formula	symmetry	system	functional	computed energy band gap [eV]
RbLi3Al4H4	Pm	on the lattice of RbLi3Ga4H4	HSE	0.20